Simulation summary

Task: estimate the DFT-r2SCAN result for the neutral tellurium self-interstitial in Pb₃SnSeTe₃ (space group Pmm2, orthorhombic) (32-atom cell).
Answer: largest atomic shift in the host crystal 4.381 Å

Q: What does DFT-r2SCAN give for a neutral Ge interstitial in Sn3GeO8 (space group Cm) (36-atom cell) (remark: doubtful: a label or description may not fit the structure that was computed)?
A: The largest atomic shift in the host crystal is 3.598 Å.

Task: estimate the r2SCAN+rVV10 result for a neutral F interstitial in TiMo3Te8 (space group Pmm2) (24-atom cell).
Answer: largest atomic shift in the host crystal 0.598 Å

Q: What does DFT-r2SCAN give for neutral nitrogen in an interstitial position in Ce₅Fe₂B₆ (space group R-3m, rhombohedral) (52-atom cell)?
A: The largest atomic shift in the host crystal is 0.225 Å.

Task: estimate the DFT-r2SCAN result for the neutral cadmium self-interstitial in CdMg₄ZnO₆ (space group Cm, monoclinic) (36-atom cell).
Answer: largest atomic shift in the host crystal 2.091 Å

Task: estimate the DFT-HSE06 result for a neutral oxygen monovacancy (site 2 of 5) in Sn₃GeO₅ (space group P2₁, monoclinic) (36-atom cell).
Answer: largest atomic shift in the host crystal 0.390 Å

Task: estimate the DFT-r2SCAN result for a neutral titanium-on-rhodium antisite defect in Ti₂CrRh (space group P4/mmm, tetragonal) (32-atom cell).
Answer: largest atomic shift in the host crystal 0.091 Å

Task: estimate the DFT-r2SCAN result for neutral carbon in an interstitial position in Y₃PtGa₃Sn₂ (space group P31m, trigonal) (27-atom cell).
Answer: largest atomic shift in the host crystal 0.402 Å

Task: estimate the DFT-r2SCAN result for neutral oxygen in an interstitial position in PtPd₃Al₃Ge (space group R3, rhombohedral) (32-atom cell).
Answer: largest atomic shift in the host crystal 0.434 Å

Q: What does DFT-HSE06 give for a neutral sulfur monovacancy (site 3 of 3) in Ba₂HgS₃ (space group Pnma, orthorhombic) (48-atom cell)?
A: The largest atomic shift in the host crystal is 0.914 Å.

Q: What does DFT-r2SCAN give for a neutral oxygen monovacancy (next to 1 Ge and 1 Ti) in ZrTiGe₂O₈ (space group P2, monoclinic) (24-atom cell)?
A: The largest atomic shift in the host crystal is 0.281 Å.

Task: estimate the DFT-r2SCAN result for neutral oxygen in an interstitial position in SrMgInAl₂ (space group Imm2, orthorhombic) (25-atom cell).
Answer: largest atomic shift in the host crystal 0.238 Å

Q: What does DFT-r2SCAN give for neutral nitrogen in an interstitial position in Mg₂MnAu₉ (space group P4/mmm, tetragonal) (24-atom cell)?
A: The largest atomic shift in the host crystal is 0.235 Å.

Task: estimate the DFT-r2SCAN result for a neutral oxygen monovacancy (next to 1 Ir) in IrIn₂O₆ (space group Pnnm, orthorhombic) (36-atom cell).
Answer: largest atomic shift in the host crystal 0.253 Å

Q: What does DFT-r2SCAN give for neutral copper in an interstitial position in LiSbS₂ (space group R-3, rhombohedral) (48-atom cell)?
A: The largest atomic shift in the host crystal is 3.966 Å.

Q: What does DFT-r2SCAN give for a neutral oxygen monovacancy (site 2 of 2) in Sr₃Ag₂Fe₂O₅S₂ (space group I4/mmm, tetragonal) (28-atom cell) (remark: not the ground state)?
A: The largest atomic shift in the host crystal is 0.269 Å.

Task: estimate the DFT-r2SCAN result for the neutral fluorine self-interstitial in NaInTiF₆ (space group P312, trigonal) (27-atom cell).
Answer: largest atomic shift in the host crystal 1.327 Å

Task: estimate the DFT-r2SCAN result for neutral boron in an interstitial position in MnCo₂Ga₄ (space group P4/mmm, tetragonal) (28-atom cell).
Answer: largest atomic shift in the host crystal 0.869 Å

Task: estimate the DFT-r2SCAN result for a neutral Ge interstitial in SnGeSi4 (space group P-3m1) (36-atom cell).
Answer: largest atomic shift in the host crystal 1.339 Å

Q: What does DFT-PBEsol give for neutral lithium in an interstitial position in Cs₂PaF₇ (space group C2/c, monoclinic) (40-atom cell)?
A: The largest atomic shift in the host crystal is 0.589 Å.

Q: What does DFT-r2SCAN give for a neutral calcium monovacancy (10-fold site) in Ca₅Ag (space group C2/m, monoclinic) (36-atom cell)?
A: The largest atomic shift in the host crystal is 0.432 Å.

Task: estimate the DFT-r2SCAN result for a neutral silicon monovacancy (site 2 of 6) in Si₆CGe₅ (space group Pm, monoclinic) (24-atom cell).
Answer: largest atomic shift in the host crystal 0.502 Å

Task: estimate the r2SCAN+rVV10 result for a neutral H interstitial in CdMnBr4 (space group R-3m) (24-atom cell).
Answer: largest atomic shift in the host crystal 0.539 Å

Task: estimate the DFT-r2SCAN result for neutral carbon in an interstitial position in Ni₃Zn₄ (space group P6₃/m, hexagonal) (28-atom cell).
Answer: largest atomic shift in the host crystal 0.256 Å

Task: estimate the DFT-r2SCAN result for a neutral Pd interstitial in Pd3Sb2 (space group Ibam) (30-atom cell).
Answer: largest atomic shift in the host crystal 0.322 Å

Task: estimate the r2SCAN+rVV10 result for the neutral tungsten self-interstitial in NbWS₂Se₂ (space group P3m1, trigonal) (48-atom cell).
Answer: largest atomic shift in the host crystal 1.012 Å

Task: estimate the DFT-r2SCAN result for a neutral chlorine monovacancy in Sr₂CoO₂Cl₂ (space group I4/mmm, tetragonal) (35-atom cell) (remark: doubtful: the run may have ended in a false, metastable or unconverged electronic or spin state).
Answer: largest atomic shift in the host crystal 0.150 Å

Q: What does DFT-r2SCAN give for neutral helium in an interstitial position in Ba₂CuZn₃Sn₄ (space group P-4m2, tetragonal) (30-atom cell)?
A: The largest atomic shift in the host crystal is 0.084 Å.

Task: estimate the r2SCAN+rVV10 result for the neutral germanium self-interstitial in Ge₂Sb₄STe₇ (space group Pm, monoclinic) (28-atom cell).
Answer: largest atomic shift in the host crystal 0.458 Å

Task: estimate the DFT-r2SCAN result for neutral hydrogen in an interstitial position in GeCr₂VSe₆ (space group R3, rhombohedral) (40-atom cell).
Answer: largest atomic shift in the host crystal 0.218 Å

Task: estimate the DFT-r2SCAN result for the neutral carbon self-interstitial in ZrCoC (space group P-62m, hexagonal) (27-atom cell).
Answer: largest atomic shift in the host crystal 0.665 Å

Task: estimate the r2SCAN+rVV10 result for neutral oxygen in an interstitial position in WMo₃Se₆Te₂ (space group Imm2, orthorhombic) (24-atom cell).
Answer: largest atomic shift in the host crystal 0.634 Å